Simulation summary

unsupported (011) nanosheet comprising 8 cationic layers of orthorhombic Pca21-ZrO2, top and bottom surfaces each with 1 adsorbed HCl per 38 Å² cell, polar direction c; r²SCAN+rVV10 (remark: not checked against measurements; it may have no barrier to the lower form; only metastable); layer-averaged cation Bader charge (cation layer 1, numbered from the positive face of the polarisation) 2.61 e; layer-averaged cation Bader charge (cation layer 2, numbered from the positive face of the polarisation) 2.68 e; layer-averaged cation Bader charge (cation layer 3, numbered from the positive face of the polarisation) 2.67 e; layer-averaged cation Bader charge (cation layer 4, numbered from the positive face of the polarisation) 2.68 e; layer-averaged cation Bader charge (cation layer 5, numbered from the positive face of the polarisation) 2.68 e; layer-averaged cation Bader charge (cation layer 6, numbered from the positive face of the polarisation) 2.68 e
unsupported (100) nanosheet comprising 6 cationic layers of orthorhombic Pca21-HfO2, top and bottom surfaces each with 2 adsorbed HCl per 25 Å² cell, polar direction c; r²SCAN+rVV10 (remark: not checked against measurements); mean cation q_Bader (cation layer 1 from the surface, two-face average) 2.62 e; mean cation q_Bader (cation layer 2 from the surface, two-face average) 2.66 e; mean cation q_Bader (cation layer 3 from the surface, two-face average) 2.66 e
a free-standing (110) film of 8 cation layers cut from polar orthorhombic (Pca21) Hf0.5Zr0.5O2, polar axis c, Hf and Zr in alternate planes, with 5 H2O taken up on each face per 37 Å² cell; r²SCAN+rVV10 (remark: not checked against measurements); mean cation q_Bader (cation layer 1 from the surface, two-face average) 2.70 e; mean cation q_Bader (cation layer 2 from the surface, two-face average) 2.67 e; mean cation q_Bader (cation layer 3 from the surface, two-face average) 2.67 e; mean cation q_Bader (cation layer 4 from the surface, two-face average) 2.67 e
a free-standing (001) film of 6 cation layers cut from β (C2/m) Ga2O3, indexed on a 12.2 × 3.0 × 5.8 Å cell, bare; r²SCAN+rVV10 (remark: not checked against measurements); mean cation q_Bader (cation layer 1 from the surface, two-face average) 1.89 e; mean cation q_Bader (cation layer 2 from the surface, two-face average) 1.95 e; mean cation q_Bader (cation layer 3 from the surface, two-face average) 1.95 e